Computed values

O bound to the Ta vacancy in tetragonal Ta4N5 (space group I4/m) was studied in RPBE on rescaled r2SCAN geometries (remark: not checked against measurements), where its common logarithm of the vacancy content per matrix atom that puts half of the O in O–vacancy complexes at 100 °C equals -13.0, its common logarithm of the vacancy content per matrix atom that puts half of the O in O–vacancy complexes at 400 °C equals -7.4 and its common logarithm of the vacancy content per matrix atom that puts half of the O in O–vacancy complexes at 800 °C equals -4.8.
the bond-breaking step CH3CH2OH* → CH3CH2O* + H* on chlorine-precovered molybdenum (110), 8.9 Cl nm⁻² (1.12 nm² of surface per periodic cell) was studied in RPBE//rev-vdW-DF2 (remark: the reactant is unbound in this method, so this means little), where its transition-state energy relative to the adsorbed reactant equals 1.71 eV.
Within TASK on r2SCAN geometries, P63mc ZnO containing 2.6×10²¹ cm⁻³ of As_Zn substitutional defects (6.25% of Zn sites) (periodic neutral doping, host r2SCAN lattice, single mirror plane at the site, without spin-orbit coupling) (remark: not checked against measurements) is found to have a dopant scattering strength for electrons 1.05 eV from the band edge at scattering vector 0.60 Å⁻¹, as rms matrix element times cell volume of 160 eV Å³.
Ir(CH2CHCH2)3* + H* -> Ir(CH2CHCH2)2* + CH3CHCH2* on Ir (100) was studied in RPBE//rev-vdW-DF2 (remark: only an estimate, as no saddle converged), where its activation barrier from reactants adsorbed at infinite separation equals 0.33 eV.
Within binary-encounter-Bethe (BEB) theory on Hartree-Fock orbitals with an ωB97M-V threshold, gaseous Cu(acac)(OH2) (name: (acetylacetonato)(aqua)copper) (remark: not checked against measurements; its ionization threshold is unsure) is found to have a total cross section for ionization by electron impact at 8 eV of 0.0446 Å², a total cross section for ionization by electron impact at 10 eV of 0.478 Å² and a total cross section for ionization by electron impact at 12 eV of 0.994 Å².
Within ωB97M(2) with measured sublimation enthalpies, WCl5(g) + 5/4 Si2H6(g) = W(s) + 5/2 SiCl2(g) + 15/4 H2(g) (remark: the same calculation in ωB97M-V missed its lab check) is found to have a change in enthalpy on reaction, ΔH, at 298 K of -0.09 eV.
Within TASK on r2SCAN geometries, SiGe (F-43m) with V replacing 1.56% of the Ge atoms (3.7×10²⁰ cm⁻³) (neutral dopants arranged periodically in an ordered alloy, fixed undoped r2SCAN cell, without spin-orbit interaction) (remark: not checked against measurements) is found to have a rigid-band Fermi energy measured downward from the valence band edge of the dopant-free host at matched hole density of 0.213 eV and an electronic density of states at EF from the undoped band structure, held rigid with the same number of valence band holes of 2.7e+21 per eV per cm³.
Al on Mg's site next to Ti on Mg's site in MgO (space group Fm-3m) (charge 0, spin 3/2, about C2v symmetry, nucleus: Ti with 6 O at 2.23 to 2.24 Å, part of the defect and with the most spin) was studied in HSE06 (remark: not checked against measurements; the sign means little, as η is near 1), where its nuclear quadrupole coupling constant CQ of ⁴⁷Ti equals -11.2 MHz and its asymmetry parameter of the electric-field-gradient (EFG) tensor equals 0.98.
An In atom (bonded to 6 O; 3.73 Å from the defect) at an O vacancy holding two H (charge 0; as two H on metals; the missing O was bonded to 3 In; nearest metals In at 1.8 Å, In at 2.3 Å, In at 2.4 Å, In at 3.1 Å and In at 3.3 Å) in non-crystalline In-Zn oxide of metal composition In:Zn = 5:1 was studied in r2SCAN (remark: not checked against measurements; a learned potential made the glass; with the core hole its sign may differ), where its initial-state In 1s core-level binding energy shift relative to the In average in the defect-free film equals 0.04 eV and its In 1s binding energy shift in the initial-state approximation, relative to the same atom without the defect equals 0.30 eV.
Within DD-PBE0 on r2SCAN geometries, Ir interstitial in a-Si4O5N2 (q = 0, ensemble mean over amorphous models, lowest-energy site in each) (remark: not checked against measurements; a learned potential made the glass) is found to have a solution energy relative to a free Ir atom of -3.84 eV.
A surface Si atom (bonded to Si and 2 Ge, and to N of the adsorbate; 0.6 Å below the adsorbate-free surface's top heavy atom) beside intact adsorbed Hf(NMe2)4 on bare Si0.5Ge0.5(100), with buckled dimers (p(2×2)) (coverage 0.82 per nm²) was studied in HSE06 ΔSCF on r2SCAN+rVV10 geometries (remark: its lab check passed, but had no case like this; one random arrangement of the alloy; a bond of the surface opens), where its EB(Si 2p3/2) (adsorbate-free surface E_vac = 0, calibrated to one experimental line) equals 104.62 eV and its Si 2p3/2 binding energy shift relative to the substrate peak equals 0.39 eV.
Within r2SCAN, vacancy-mediated tin diffusion in tetragonal Al3Ru2 (space group I4/mmm) (solute Sn substituted for Ru plus an Ru vacancy as the starting pair, whose minimum-energy configuration has Sn on the Al site, rich conditions bounded by the pure elements or by vacancies forming spontaneously, ignoring competing phases) (remark: this method missed its lab check; an upper bound; diffusion in real samples may be far faster) is found to have an Ea for diffusion, equilibrium cv, Ru-rich of 5.69 eV and an Ea for diffusion, equilibrium cv, Al-rich of 3.78 eV.
An O atom (in CO; bonded to C; one of 2 alike) of the adsorbed product of the step Co(C5H5)(CO)* → Co(C5H5)* + CO* (earlier: CoCp(CO)2 dissociates at its bond to CO) on adsorbate-free Cu(111) (surface coverage 1.14 nm⁻²) was studied in r2SCAN on r2SCAN+rVV10 geometries (remark: may be in another magnetic state; the product may have lower forms), where its Bader effective charge of oxygen in the ground state equals -1.09 e, its Bader charge of O with the core hole (hole charge included) equals -0.73 e and its Bader electron gain ΔN of the adsorbate in response to core ionization (overestimates the transferred charge) equals 1.02.
monolayer PbSnSe2 in the SnS structure, Sn and Se on top, Pb and Se at the bottom (paraelectric phase, on the ferroelectric lattice) was studied in r2SCAN+rVV10 (remark: not checked against measurements), where its E_tot w.r.t. the polar form equals 21.75 meV per 4-atom cell.
the aqueous cleavage of the Si-N bond of Si(NH2)F2-NHSiH3 (a cluster model of silicon nitride) by HF with HCl (3 further explicit waters, etchant at 1 mol/L, its parts already together, associative path) was studied in r2SCAN-D4/SMD//B3LYP-D4 (remark: this method missed its lab check; the change with temperature is unreliable; probably overstates the barrier, as another protonated group would leave first; ωB97M-V's Si-N barriers are far below those from measured etch rates), where its log10 of the pseudo-first-order Eyring rate constant per bond in s⁻¹ at 80 °C and 1 mol/L preassociated etchant equals 4.8.
Lu on Hf's site next to Y on Hf's site in monoclinic HfO2 (space group P21/c) (charge -1, spin 1/2, about C1 symmetry, nucleus: Lu with 7 O at 2.16 to 2.29 Å, part of the defect, 2.24 Å from the atom with the most spin) was studied in HSE06 (remark: this charge is never the stable one; the isotropic part lacks core polarization), where its ¹⁷⁵Lu isotropic hyperfine parameter a equals -31.7 MHz and its anisotropic ¹⁷⁵Lu hyperfine constant b (A∥ = a + 2b) equals 1.34 MHz.
the (11-21) twin boundary in WC-type TaN with interstitial Cu (area per solute atom of 0.66 nm²) was studied in r2SCAN (remark: not checked against measurements), where its E_seg,min (bulk interstitial reference in TaN, negative = bound) equals -3.64 eV.
The mean spectrum of 8 random O atoms in a-In–Ga–Zn–O with cation ratio In:Ga:Zn = 5:1:6 (defect-free, melt-quenched sample 7, broadened by 1 eV, energy scale aligned to the experimental peak of ZnO) was studied in LAK with a full core hole on r2SCAN geometries (remark: not checked against measurements; a learned potential made the glass), where its peak absorption cross section at the oxygen K edge (1st peak out of 2) equals 0.95 Mb and its O K-edge absorption cross section at the 2nd of 2 peaks equals 0.74 Mb.
Within RPBE, a single In adatom on bare WC(0001), ending in W (unreacted with the surface) (remark: the same calculation in r2SCAN+rVV10 missed its lab check) is found to have an energy released on adsorbing a free atom from vacuum (positive if exothermic) of 2.30 eV.
Within ωB97M-V//r2SCAN+rVV10, the reaction AsH3(g) + Cl* → AsH2* + HCl(g) (exchange with a surface group; the molecule's H atom bonds to the surface group's Cl atom, and the rest of the molecule stays on the surface) at a surface Ga atom on otherwise clean GaAs(110) surface (neighbouring As capped by H, 1.35 nm² simulation cell) (remark: not checked against measurements; the barrier may be largely the molecule's release from another site) is found to have an Ea (relative to the adsorbed state) of 1.60 eV, an apparent activation energy (TS relative to the separated reactants) of 0.70 eV, an energy barrier of the reverse surface reaction, from adsorbed products of 0.11 eV and a max(Ej − Ei) over all states i and later states j of the reaction path, including the desorbed state of 1.81 eV.
the HCOOH* → HCOO* + H* step on an Ru(0001) slab with 1.9 chd per nm² already adsorbed (1.59 nm² cell, chd: 1,3-cyclohexadiene) was studied in optB88-vdW//rev-vdW-DF2 (remark: the same calculation in rev-vdW-DF2 missed its lab check on clean surfaces' barriers; the clean surface's cell may differ in width), where its ΔETS relative to the clean surface (gas-phase reference for both) equals -0.16 eV.
the gas-phase reaction Re(SiH3)(CO)5 → Re(CO)5 + SiH3 was studied in a collision-limit estimate on CCSD(T)//PBE0-D3(BJ) (remark: not checked against measurements), where its log10 of the upper-bound first-order rate constant (s⁻¹) in the high-pressure limit at 200 °C equals -13.9, its log10 of the upper-bound first-order rate constant (s⁻¹) in the high-pressure limit at 300 °C equals -8.3 and its log10 of the upper-bound first-order rate constant (s⁻¹) in the high-pressure limit at 400 °C equals -4.4.
Potassium incorporated on the zinc sublattice in ordered Mg₀.₁₂₅Zn₀.₈₇₅Se (space group F-43m, no. 216) (an ordered alloy, on the 4b site with 4 Se neighbours at a mean 2.47 Å) was studied in r2SCAN, where its distance between K and its nearest neighbor Se in the 0 charge state equals 2.86 angstrom and its potassium displacement from the lattice site in the 0 charge state equals 0.41 angstrom.
Within r2SCAN+rVV10//rev-vdW-DF2, the reaction SiH3Cl* → SiH2Cl* + H* on Si-terminated CoSi2(111) precovered with 1.8 PF3 per nm² (1.12 nm² cell) (remark: not checked against measurements) is found to have a ΔE of reaction with adsorbates at infinite separation of -1.22 eV.